First-principles data

Calculations on NiRu2 [I4/mmm, #139] with GGA-PBEsol yield an elastic tensor component C13 of 217.9 GPa, an elastic tensor component C33 of 390.8 GPa, an elastic tensor component C44 of 188.6 GPa, a polarization-averaged intraband plasma energy of 6.711 eV, an in-plane Drude plasma frequency of 7.294 eV and an unscreened plasma frequency along c of 5.357 eV.
Calculations on Bi2TlAl [I-42d, #122] with HSE03 yield a V/N of 36.3 A^3/atom.
Calculations on hexagonal Na3P [P63/mmc] with HSE yield a calculated minimum vertical band gap of 1.103 eV.
Calculations on MgSnPAs [Cc] with r²SCAN yield an electron effective mass of 0.13 m₀.